Task: estimate the r2SCAN+rVV10 result for K₂NaAlBi₂ (space group No. 72).
Answer: bismuth 6p band centre (filled states only, valence band top at zero) -1.32 eV